Simulation summary

DFT (r2SCAN) run on Ga2B5As2Sb5 (R3m) finished: lowest zone-centre optic mode frequency (negative when imaginary) = 36.55 1/cm